monoclinic hafnium(IV) oxide, Taᵢ, total spin moment of 0 μB in the +1 charge state and 1 μB in the 0 charge state by DD-r2SCAN => mass-weighted displacement ΔQ between the charge states (+1/0) 5.93 amu^½ Å, largest displacement of an atom between the charge states (+1/0) 0.46 Å
4H-SiC [P63mc], B on Si's site next to a vacancy of Si, on the hexagonal site of Si and the hexagonal site of Si, net spin 3 μB at charge -2 and 2 μB at charge -3, in a metastable form at charge -3 by HSE06 (remark: the spin is unsure; the pair isn't bound at some charges) => mass-weighted displacement ΔQ between the charge states (-2/-3) 0.75 amu^½ Å, largest displacement of an atom between the charge states (-2/-3) 0.06 Å
hexagonal gallium mononitride, Si_N, total spin moment of 2 μB in the +1 charge state and 1 μB in the 0 charge state by r2SCAN (remark: one charge is never the lowest (negative U); the same atoms are lower as another defect) => mass-weighted displacement ΔQ between the charge states (+1/0) 1.61 amu^½ Å, largest displacement of an atom between the charge states (+1/0) 0.10 Å
diamond cubic Si [Fd-3m], interstitial Fe next to interstitial H, net spin 2 μB at charge +1 and 3 μB at charge 0, in a metastable form at charge +1 by HSE06 => mass-weighted displacement ΔQ between the charge states (+1/0) 1.31 amu^½ Å, largest displacement of an atom between the charge states (+1/0) 0.14 Å